An ordered monolayer of the phosphonic acid C7H9O3P (R-PO(OH)2 → RPO3H* + H*, R = benzyl, H* on a surface anion) on bare monoclinic ZrO2(-111) was studied in r2SCAN+rVV10 on rev-vdW-DF2 geometries (remark: not checked against measurements; a small difference, which magnifies errors; at one density or more, a proton has passed between the heads, so the equation gives their average form; at one density or more, protons moved, so the layer isn't quite the equation's product), where its reaction energy per added molecule (on going from 2.25 to 4.51 per nm², negative if favourable) equals -1.9 eV.
Within rev-vdW-DF2, an ordered monolayer of the amine C10H6F17N (R-NH2 → RNH2*, R = 1H,1H,2H,2H-perfluorodecyl) on bare Al(111) substrate (remark: not checked against measurements; a thicker slab binds a little more weakly; a small difference, which magnifies errors) is found to have a reaction energy per added molecule (on going from 2.42 to 2.90 per nm², negative if favourable) of -0.8 eV and a reaction energy per added molecule (on going from 2.90 to 3.63 per nm², negative if favourable) of -1.6 eV.
Within r2SCAN+rVV10 on rev-vdW-DF2 geometries, an ordered monolayer of C6H6O (R-OH → RO* + H*, R = phenyl, H* on a surface anion) on bare α-Al₂O₃(11̄02) slab (remark: not checked against measurements; a small difference, which magnifies errors) is found to have a reaction energy per added molecule (on going from 2.74 to 4.11 per nm², negative if favourable) of -2.1 eV.
An ordered monolayer of the sulfonic acid C8H18O3S (R-SO3H → RSO3* + H*, R = octyl, H* on a surface anion) on bare rutile SnO2(110) was studied in r2SCAN+rVV10 on rev-vdW-DF2 geometries (remark: not checked against measurements; sensitive to the slab's thickness; a small difference, which magnifies errors), where its reaction energy per added molecule (on going from 2.33 to 3.11 per nm², negative if favourable) equals -2.4 eV.
An ordered monolayer of the carboxylic acid C13H23F3O2 (R-COOH → RCOO* + H*, R = 12,12,12-trifluorododecyl, H* on a surface anion) on clean rutile TiO₂(110) was studied in rev-vdW-DF2 (remark: not checked against measurements; sensitive to the slab's thickness; a small difference, which magnifies errors), where its reaction energy per added molecule (on going from 2.61 to 3.49 per nm², negative if favourable) equals -2.2 eV.
Within optB88-vdW on rev-vdW-DF2 geometries, an ordered monolayer of the alcohol C8H18O (R-OH → RO* + ½ H2, R = octyl) on bare Pt(111) substrate (remark: not checked against measurements; a small difference, which magnifies errors) is found to have a reaction energy per added molecule (on going from 3.75 to 4.28 per nm², negative if favourable) of 0.3 eV and a reaction energy per added molecule (on going from 4.28 to 5.00 per nm², negative if favourable) of -0.8 eV.
Within BEEF-vdW on rev-vdW-DF2 geometries, an ordered monolayer of the alcohol C4H10O (R-OH → RO* + H*, R = butyl, H* on a surface anion) on bare hexagonal La2O3(0001) (remark: not checked against measurements; a small difference, which magnifies errors; at one density or more, includes a rearrangement of the surface) is found to have a reaction energy per added molecule (on going from 2.99 to 3.74 per nm², negative if favourable) of -1.3 eV and a reaction energy per added molecule (on going from 3.74 to 4.99 per nm², negative if favourable) of -0.7 eV.
Within r2SCAN+rVV10 on rev-vdW-DF2 geometries, an ordered monolayer of the sulfonic acid C10H5F17O3S (R-SO3H → RSO3* + H*, R = 1H,1H,2H,2H-perfluorodecyl, H* on a surface anion) on bare (100) surface of MgO (remark: not checked against measurements; a small difference, which magnifies errors) is found to have a reaction energy per added molecule (on going from 2.84 to 3.25 per nm², negative if favourable) of -3.5 eV and a reaction energy per added molecule (on going from 3.25 to 3.79 per nm², negative if favourable) of -4.0 eV.